Simulation summary

Q: What does LDA give for SnCdPb2Se4(11-20) [R3m] (10.5-Å-thick slab)?
A: The calculated band gap is 0.57 eV.

Task: estimate the SevenNet-0 (machine-learned potential) result for Ca5SrSSe3Te2 [Cm].
Answer: bulk modulus B 43 GPa

Task: estimate the GGA-PBEsol result for Al4GaAg2 [R-3m] (remark: doubtful).
Answer: electronic density of states near the Fermi level (within about 0.2 eV) 0.314 states/eV per atom

Task: estimate the HSE result for a phosphorus dopant on an oxygen site (next to 1 W) in huanzalaite (WMgO4) (site fraction 1/16).
Answer: substitutional energy 6.69 eV

Q: What does GGA-PBEsol give for a neutral nitrogen vacancy in Ga2Ti3N [P4_132] (supercell size: 24 atoms)?
A: The electronic density of states near the Fermi level (within about 0.4 eV) is 0.797 states/eV per atom.

Task: estimate the r²SCAN result for the (110) surface of FeZn2 [Cmcm] (10.2 Å film) (remark: doubtful).
Answer: spin polarization around the Fermi energy -27.36 %

Q: What does HSE give for a zirconium dopant on a calcium site (next to 6 Ga and 2 Ni) in Ga3NiCa3 [P-1] (site fraction 1/12)?
A: The electronic density of states near the Fermi level (within about 0.4 eV) is 0.463 states/eV per atom.

Task: estimate the PET-MAD-S 1.6 (machine-learned potential) result for Pd4Cu3In2 [C2/m].
Answer: V/N 14.9 A^3/atom

Task: estimate the HISS result for CaSrGe(100) [P4/nmm] (17.1-Å-thick slab).
Answer: calculated Eg^dir 0.722 eV

Task: estimate the rVV10 result for a sheet of HfSeTe [C2/m] (thickness of 3 layers).
Answer: electronic density of states near the Fermi level (within about 0.2 eV) 0.129 states/eV per atom

Q: What does PBEsol+SOC give for a neutral strontium vacancy in SrNaAs [F-43m] (supercell size: 24 atoms)?
A: The net magnetic moment of the simulation cell (spin only) is 1.967 Bohr magnetons, the largest local spin magnetic moment μ_spin is 0.181 Bohr magnetons and the highest atom-resolved orbital moment mL in absolute value is 0.016 Bohr magnetons.

Task: estimate the r²SCAN result for Sn2Au3AgS4Te2 [P1] (remark: doubtful: it includes the strain energy of another functional's geometry).
Answer: formation energy from the elements -0.15 eV/atom